Calculated properties

r²SCAN+rVV10//rev-vdW-DF2 gives CH$_3$C(a) → CH$_3$(a) + C(a), RhAl(110), Al/Rh termination (remark: the same calculation in rev-vdW-DF2 missed its lab check) an activation barrier relative to the adsorbed reactant of 2.00 eV.
HSE06 on r²SCAN geometries predicts that a Ga atom (bonded to 4 O; 3.65 Å from the defect) at an O vacancy (charge 0; the missing O was bonded to 1 In, 1 Ga and 2 Zn; nearest metals In at 1.5 Å, Ga at 1.8 Å, Zn at 1.8 Å, Zn at 2.8 Å and Ga at 3.7 Å) in amorphous oxide with a metal composition of In:Ga:Zn = 2:1:1 (remark: such values missed their lab check; a learned potential made the glass) has a NQCC C_Q for Ga-71 of 14.6 MHz.